First-principles data

Experiment gives FeSbO4 (rutile, P42/mnm) a density of 6 g/cm³ (powder). When FeSbO₄ (iron antimonate) (space group #109) is calculated with r²SCAN+U, the density ρ is 6.03 g/cc and the energy above the convex hull of competing phases is -80 meV atom⁻¹.
When IrGaLa₂O₆ (space group #14) is calculated with the study of doping limits (r²SCAN, against HSE06's band edges), the p-type Fermi-level pinning energy above the valence-band maximum is -1.44 eV and the CBM energy minus n-type Fermi-level pinning energy is 2.06 eV.
When a (210)-oriented LaLuB₂O₆ surface (space group #11) is calculated with DFT-r2SCAN, the ionization potential (IP) is 6.2 eV.
When Mg29In2Te32 (space group P-42m) is calculated with r²SCAN+rVV10, the enthalpy of formation is -1.0 eV/atom.
When LiBTeO₅ (space group #14) is calculated with DFT-r2SCAN, the enthalpy of formation is -1.8 eV/atom.
When AlCr2N3 (space group P-3m1) is calculated with r²SCAN+rVV10, the rigidity modulus is 208 GPa and the elastic modulus is 499 GPa.
We ran DFT-r2SCAN on Gd2BeSiO6 (space group R-3) and found that its magnetic moment per atom is 0.0 μB per atom.
When ZnLiGe₃N₅ (space group #4) is calculated with DFT-r2SCAN, the enthalpy of formation is -0.4 eV/atom.
We ran r²SCAN+rVV10 on InBiBaS₄ (space group #62) and found that its magnetic moment per atom is 0.0 μB per atom.
When Mg3SiTe (space group P63mc) is calculated with r²SCAN+rVV10, the B_0 is 31 GPa.
When a (101)-oriented ordered Sn₀.₂₅Ge₀.₇₅ surface (space group #115) is calculated with DFT-r2SCAN, the surface energy γ is 0.9 J/m2.
When In₂V₂Ta₁₅ (space group #123) is calculated with DFT-r2SCAN, the V/N is 18 Å³ per atom.
We ran DFT-r2SCAN on a neutral selenium vacancy in W₄Hf₉Se (space group #194) and found that its ΔM_tot per vacancy is 0.00 Bohr magnetons.
When beta-silver orthovanadate is calculated with r²SCAN+rVV10, the enthalpy of formation is -1.2 eV/atom.
We ran DFT-r2SCAN on Na₇EuBe₈SiO₃₂As₇ (space group #82) and found that its enthalpy of formation is -2.2 eV/atom.
When Be₃AsN (space group #161) is calculated with DFT-HSE06, the calculated energy gap is 1.4 eV.
When a neutral nickel vacancy in FeNiAs₄O₈ (space group #117) is calculated with r²SCAN+U, the ΔM_tot per vacancy is 0.00 Bohr magnetons.
We ran DFT-r2SCAN on Ir₃SrO₆ (space group #12) (remark: the magnetic order is undecided) and found that its max. atomic moment is 0.16 Bohr magnetons, its volume magnetization μ_0M is 0.08 T, its Fermi-level spin polarization magnitude is 69 % and its energy by which FM order is favored over the best competing order is 0.0 meV per magnetic atom.
When AlBePTe (space group #160) is calculated with DFT-r2SCAN, the B_0 is 73 GPa.
We ran DFT-r2SCAN on In₃₁GdO₄₈ (space group #3) and found that its rigidity modulus is 63 GPa and its elastic modulus is 169 GPa.
When AuPd₆Na (space group #225) is calculated with DFT-r2SCAN, the B_0 is 146 GPa.
We ran G₀W₀@r²SCAN on ZnSrBaTeO₆ (space group #216) and found that its calculated G₀W₀ quasiparticle band gap is 3.58 eV.
When La₃GeTe₂ (space group #70) is calculated with r²SCAN+rVV10, the magnetic moment per atom is 0.0 μB per atom.
When ReBa₂TlO₆ (space group #148) is calculated with DFT-HSE06, the calculated energy gap is 2.3 eV.
We ran DFT-HSE06 on half-Heusler titanium cobalt antimonide (space group #216) and found that its calculated energy gap is 1.4 eV.
When TaBi₃Na₄O₁₂ (space group #148) is calculated with DFT-r2SCAN, the density ρ is 6.48 g/cc, the energy above the convex hull of competing phases is 26 meV atom⁻¹ and the E_coh is 4.32 eV/atom.
We ran r²SCAN+rVV10 on a (110)-oriented ordered CsGa₀.₅Al₀.₅Te₂ surface (space group #121) and found that its semilocal ionization energy is 3.06 eV and its electron affinity at the semilocal level is 1.41 eV.
We ran DFT-r2SCAN on hydrogen in an interstitial position in HfTa₄C₅ (tetratantalum hafnium pentacarbide) (space group #87) and found that its H–host binding energy for a single guest atom is -1.95 eV, its relaxation volume of one H interstitial is 3.5 Å3 and its change in the cell's net magnetic moment due to a single hydrogen interstitial is 0.00 Bohr magnetons.
When Au (gold) (space group #147) is calculated with r²SCAN+rVV10, the magnetic moment per atom is 0.0 μB per atom.
When W₃Sb₂O₁₂ (space group #155) is calculated with r²SCAN+U+rVV10, the calculated minimum direct energy gap is 3.55 eV.
When SeO₂ (selenium dioxide) (space group #26) is calculated with an optimally tuned hybrid (PBE-based), the tuned fraction of short-range exact exchange is 25.8 % and the spread of the Wannier function used for tuning is 1.07 Å².
When Ga₂Ni₃La₅Si₃BrF (space group #160) is calculated with r²SCAN+rVV10, for its lowest face, the surface formation energy per unit area is 0.36 J/m2 and the work function is 3.53 eV.